DFT results

Task: estimate the DFT (r2SCAN) result for Ca3FeRhO6 (R-3c).
Answer: bulk modulus 136 GPa

Q: What does DFT (r2SCAN) give for orthorhombic PuRhB4 (Pbam, No. 55)?
A: The bulk modulus is 220 GPa.

Q: What does r2SCAN+rVV10 give for rhombohedral Sb2Te2S (R-3m, No. 166)?
A: The bulk modulus is 32 GPa.

Task: estimate the DFT (r2SCAN) result for monoclinic ScAl3N4 (Cm, No. 8).
Answer: bulk modulus 187 GPa

Q: What does DFT (r2SCAN) give for rhombohedral ZnIrF6 (R-3, No. 148)?
A: The bulk modulus is 39 GPa.

Task: estimate the DFT (r2SCAN) result for hexagonal NaNbS2 (P6_3/mmc, No. 194).
Answer: bulk modulus 83 GPa

Q: What does r2SCAN+rVV10 give for rhombohedral NaPrTe2 (R-3m, No. 166)?
A: The bulk modulus is 32 GPa.

Task: estimate the r2SCAN+rVV10 result for orthorhombic P3N3Br3F3 (Cmc2_1, No. 36).
Answer: bulk modulus 11 GPa

Q: What does r2SCAN+rVV10 give for monoclinic CaLaFeSnO6 (Pc, No. 7)?
A: The bulk modulus is 175 GPa.

Q: What does DFT (r2SCAN) give for tetragonal SrLa2Ta2N6 (I4/mmm, No. 139)?
A: The bulk modulus is 141 GPa.

Task: estimate the DFT (r2SCAN) result for monoclinic SrCa(O2)2 (C2/m, No. 12).
Answer: bulk modulus 92 GPa

Task: estimate the DFT (r2SCAN) result for tetragonal AgZn2GaSe4 (I-42m, No. 121).
Answer: bulk modulus 62 GPa

Task: estimate the DFT (r2SCAN) result for paramelaconite (Cu4O3).
Answer: bulk modulus 140 GPa

Task: estimate the r2SCAN+rVV10 result for monoclinic Cs6InAs3 (P2_1/m, No. 11).
Answer: bulk modulus 18 GPa

Q: What does DFT (r2SCAN) give for Ba2Sn2Bi (Cmmm)?
A: The bulk modulus is 34 GPa.

Q: What does DFT (r2SCAN) give for orthorhombic Ca3Mo2O7 (Cmc2_1, No. 36)?
A: The bulk modulus is 157 GPa.